Simulation summary

Task: estimate the Meep, on r2SCAN+U with the gap of VASP's G0W0@r2SCAN result for Ni1 O3 Te1 [Pnma, no. 62] (gap: G0W0, wavelength: 248, period: 100, width: 30, height: 150).
Answer: wire-grid extinction ratio at 248 nm 9.2 dB and wire-grid transmittance at 248 nm 70 %